First-principles data

At the MACE-MPA-0 (machine-learned potential) level, YZr₇ (Immm) shows a bulk modulus of 78 GPa.
According to r2SCAN, RbCaRhF6 (F-43m) (remark: doubtful) has a hole mass (harmonic mean over directions) of 4.968 m_e.
At the PET-OMAD-S (machine-learned potential) level, Y₄AlP₅ (I4/m) shows an elastic constant C44 of 36.82 GPa, a Poisson's ratio (Hill average) of 0.261, a longitudinal speed of sound in a polycrystal of 6.093 km/s, a transverse speed of sound in a polycrystal of 3.466 km/s and an elastic Debye temperature of 415.5 K.
According to r2SCAN, NbRu₂Mg (Fm3̄m) has a bulk modulus of 202 GPa.